Simulation summary

[r2SCAN+rVV10] perovskite barium zirconium sulfide(100) slab, terminated by 2 S, with Ba beneath: outer atoms move out from slab middle (S) = -0.14 Å
[r2SCAN+rVV10 with HSE06 band edges] Ba2P2Se6 (barium hexaselenohypodiphosphate) (space group P21/c), interstitial H (H(i)), in the growth that favours it most (remark: further charges may be stable): formation energy with Fermi level in mid gap = 1.86 eV
[r2SCAN with HSE06 band edges] olivine-type calcium thiosilicate, N replacing S (NS), site 4c at 0.05 0.25 0.72: zero phonon line (electron capture at charge 0) = 3.16 eV, relaxation energy (electron capture at charge 0) = 0.85 eV, mean phonon energy (electron capture at charge 0) = 44 meV, lower bound on the Huang Rhys factor (electron capture at charge 0) = 19.4, classical barrier to nonradiative capture (electron capture at charge 0) = 1.59 eV, emission peak if radiative (electron capture at charge 0) = 2.32 eV
[HSE06] Tm2Ti2O7 (space group Fd-3m), Zr on Tm's site (remark: 4f levels left out): transition level above valence band (+1/0) = 3.72 eV, transition level below conduction band (+1/0) = 0.69 eV, transition level above valence band (0/-1) = 3.81 eV, transition level below conduction band (0/-1) = 0.60 eV